First-principles data

| Crystal | Symmetry | experimental value | Method | Remark | Formation energy [eV per atom] |
|---|---|---|---|---|---|
| rock-salt VC | Fm-3m | formation enthalpy -24.1 kcal/mol (cubic face-centered) | r2SCAN+rVV10//rev-vdW-DF2 | not checked against measurements | -0.57 |
| TiF3 | Pm-3m | TiF3 (R-3c): formation enthalpy -1435 kJ/mol, or -3.718 eV/atom (298 K) | optB88-vdW//rev-vdW-DF2 | not checked against measurements; open d shells are described poorly without a U | -3.52 |
| Hf2Zn | I4/mmm | - | r2SCAN+rVV10//rev-vdW-DF2 | not checked against measurements | -0.21 |
| anti-NiAs-type niobium nitride | - | NbN (phase not stated): formation enthalpy -59 kcal/mol (298 K) | r2SCAN+rVV10//rev-vdW-DF2 | not checked against measurements | -1.39 |